## cubic Na2CdPb (F-43m, No. 216)
PET-MAD-S 1.6 (machine-learned potential) results
formation energy: -0.2 eV/atom

## delta′-LiAl3 (Pm-3m)
PBE results
volume: 16 Å³/atom

## m-HfO2, (001) in-plane biaxial strain of -0.75%
PBEsol results
energy relative to the unstrained cell: 1.892 meV/atom
mean in-plane stress, positive in tension: -3.354 GPa

## cubic Hg2AuBi (F-43m, No. 216)
r2SCAN results
lattice constant a: 7.280 Å
density: 13.90 g/cm³
mean distance to the nearest neighbour: 3.152 Å
shortest distance from Au to its first shell of neighbours: 3.152 Å
longest distance from Au to its first shell of neighbours: 3.152 Å